DFT results

- a-SiO₂ with 4.1 surface OH sites per nm², band of the bend of OH bonded to Si (mixed with the Si-O stretch of OH bonded to Si; the higher in wavenumber of 2 such; one mode per cell) at the reacting site before the step O-H* + O-SiCl3* → (O)2SiCl2* + HCl (earlier: SiCl4 binds at O-H and loses Cl as HCl), cell area 1.5 nm²: rev-vdW-DF2 (remark: such values missed their lab check in r2SCAN+rVV10; one small patch, and a learned potential made the glass) harmonic wavenumber 1034 cm-1